First-principles data

1. ZrMoWO₈ (P3m1, trigonal): HSE06+D3 (remark: doubtful: the cell and its end members may not have kept one structure) formation energy referenced to the P3̄m1 phases of ZrMo₂O₈ and ZrW₂O₈ -1.493 meV atom⁻¹